Simulation summary

tetragonal Rh2Si in I4/mcm, (211) face | r2SCAN | work function 5.02 eV
Rh5B4 in P63/mmc, (0001) surface | r2SCAN | work function 4.58 eV
orthorhombic ThAuAl2 in Cmcm, (130) face | r2SCAN | work function 3.57 eV
orthorhombic ErMnSi in Pnma, (001) face | r2SCAN | work function 2.98 eV
hexagonal Nb2Ni3Si in P63/mmc, (10-12) face | r2SCAN | work function 4.00 eV
tetragonal SmNi2Sn2 in P4/nmm, (102) face, treated as non-magnetic | r2SCAN | work function 4.13 eV
orthorhombic Hf3TaGa2 in Fmm2, (110) face | r2SCAN | work function 3.84 eV
orthorhombic NiBeP in Pnma, (011) face, treated as non-magnetic | r2SCAN | work function 4.83 eV
monoclinic Hf4BN2 in C2/m, (31-1) face | r2SCAN | work function 3.52 eV
monoclinic Pd4B in C2/c, (110) face | r2SCAN | work function 4.66 eV
hexagonal HoGa2 in P6/mmm, (10-11) face | r2SCAN | work function 4.16 eV
tetragonal La3Ti2N6 in I4/mmm, (114) face | r2SCAN | work function 2.54 eV
orthorhombic Ta2Be3 in Cmcm, (041) face | r2SCAN | work function 5.03 eV
tetragonal MnGa2 in P4/mmm, (100) face | r2SCAN | work function 4.19 eV
Hf2NiP in P21/m, (012) surface, no spin | r2SCAN | work function 3.78 eV
orthorhombic Zr3GaC in Cmcm, (010) face | PBEsol | work function 3.93 eV
NaTl-type LiIn, (311) face | PBEsol | work function 3.77 eV
triclinic LiAl7Ti8N16 in P-1, (132) face | r2SCAN | work function 2.83 eV
Fe3Ga4Si in P-1, (10-1) surface | r2SCAN | work function 4.40 eV
trigonal La3Sb2P in P-3m1, (10-12) face | r2SCAN+rVV10 | work function 3.83 eV
La4N3 in C2/m, (101) surface | r2SCAN+rVV10 | work function 2.41 eV
Y2PtS in Cmcm, (010) surface | r2SCAN | work function 2.58 eV
BaPd2Sb2 in I4/mmm, (105) surface | r2SCAN | work function 3.24 eV
monoclinic PdAl3 in P21/m, (100) face | r2SCAN | work function 4.16 eV